tetragonal Rh-In compound RhIn2 in P4/mmm, Co_Rh, 1 in 8 by DFT (r2SCAN) -> substitutional energy 1.44 eV
monoclinic Ag2HgSe2SnTe2 in C2, Au_Ag, 1 in 8 by PET-OMat-S (machine-learned potential) -> substitutional energy 0.28 eV
A15 AuTa3, Cr_Au, 1 in 8 by hybrid DFT (HSE06) -> substitutional energy 0.31 eV
trigonal Br3ClH2Sc2 in P3m1, Te_Br (site 3 of 3), 1 in 12 by rVV10 -> substitutional energy 2.76 eV
orthorhombic BaMgLa2O5 (barium magnesium lanthanum oxide) in Immm, K_Ba, 1 in 5 by DFT (r2SCAN) -> substitutional energy 4.04 eV
monoclinic ordered PbS0.75Se0.125Te0.125 in P2/m, Li_Pb (site 3 of 4), 1 in 16 by DFT (r2SCAN) -> substitutional energy -0.40 eV
orthorhombic C3N in Cmmm, Si_C (site 2 of 2), 1 in 24 by PET-OMat-S+D3(BJ) (machine-learned potential) -> substitutional energy 4.24 eV
rhombohedral Rh3Te8 (rhodium telluride) in R-3, Se_Te (4-fold site), 1 in 24 by DFT (PBEsol) -> substitutional energy 0.17 eV
cubic ordered Mg0.25Hg0.75Te in P-43m, Ag_Hg, 1 in 12 by hybrid DFT (HSE06) -> substitutional energy 0.80 eV
monoclinic CuSn2GaO4 (copper tin gallium oxide) in C2/m, S_O (next to 1 Ga and 3 Sn), 1 in 16 by DFT (LDA) (remark: doubtful: it includes the strain energy of another functional's geometry) -> substitutional energy 3.87 eV
hexagonal AlB2 (aluminum boride) in P6/mmm, Pd_Al, 1 in 24 by DFT (LDA) (remark: doubtful: it includes the strain energy of another functional's geometry) -> substitutional energy 0.60 eV
IrCoCuSi in F-43m, Au substituting for Cu, 1 in 8 by DFT (PBEsol) -> substitutional energy 1.84 eV